DFT results

r2SCAN+SOC predicts that the Pt2Ni (100) surface [#139] (5.4 Å slab) has a γ_surf of 1.98 J m⁻².
r2SCAN meta-GGA gives Hf substituting for Ca (16-fold site) in Ca3Au2Ga7 [C2/m] (1 in 9) a substitution energy of 0.83 eV.
DD-RSH-CAM gives rubidium replacing strontium in SrH4N2 [#70] (1 in every 4 substituted) a theoretical HOMO-LUMO energy gap ΔE_HL of 0.000 eV and a largest on-site spin moment of 0.207 μB.
DFT-LDA gives neutral lithium at an interstitial site in BaScIrO6 [#149] (calculated in a cell of 27 atoms) a largest on-site spin moment of 0.001 μB.
OFR2 gives Pb7Ga2 [#162] an average volume per atom of 27.9 Å^3/atom.
DFT (PBEsol) gives a neutral hafnium vacancy defect (site 2 of 2) in Hf3ZrN4 [#187] (calculated in a cell of 32 atoms) a near-Fermi-level density of states (DOS, window half-width ≈ 0.4 eV) of 0.256 states/eV per atom.
r2SCAN+rVV10 predicts that MgNiO3 [#148] (remark: doubtful) has a hole effective mass (harmonic mean over directions) of 5.231 m0.
DFT (PBEsol) predicts that a neutral europium antisite on the magnesium site in EuMg2H6 [#123] (calculated in a cell of 36 atoms) (remark: doubtful: the result may have an error that comes from the set-up or the analysis) has an avg. 1NN radial relaxation around the defect (+ outward, − inward) of 0.153 Å.
HSE06 hybrid DFT predicts that the (11-20) surface of Mg4IrRhGe2 [P-6m2] (8.5 Å film) (remark: doubtful) has a near-Fermi-level density of states (DOS, window half-width ≈ 0.2 eV) of 0.266 states/eV per atom.
HSE06 hybrid DFT predicts that tin replacing indium in Sr2MgIn2 [#127] (1 in every 12 substituted) has a substitution energy of -0.53 eV.
HSE06 hybrid DFT gives Cs2Ga3 [#69] a theoretical HOMO-LUMO energy gap ΔE_HL of 0.169 eV.
r2SCAN+SOC predicts that tantalum replacing hafnium (site 1 of 3) in Hf5N4 [#166] (1 in every 20 substituted) (remark: doubtful: it includes the strain energy of another functional's geometry) has a substitution energy of 1.78 eV.
PET-OMat-S (machine-learned potential) predicts that Hf4InN [#10] has a K_0 of 124 GPa.
HSE06 hybrid DFT predicts that a neutral B vacancy (site 2 of 2) in Ga2B3P5 [Imm2] (30-atom cell, from the pure elements) (remark: doubtful: it includes the strain energy of another functional's geometry) has an E_form of 3.58 eV.
HSE06 hybrid DFT gives a neutral zirconium vacancy defect in Cs2ZrSe3 [#63] (supercell size: 24 atoms, reference: pure elements) an E_form of 7.41 eV.
r2SCANh gives tantalum replacing tungsten in WOCl4 [#79] (1 in every 5 substituted) a theoretical widest DOS gap near the Fermi level E_F of 2.403 eV, a theoretical HOMO-LUMO energy gap ΔE_HL of 0.288 eV, a total spin moment per cell of 1 μB and a largest on-site spin moment of 0.181 μB.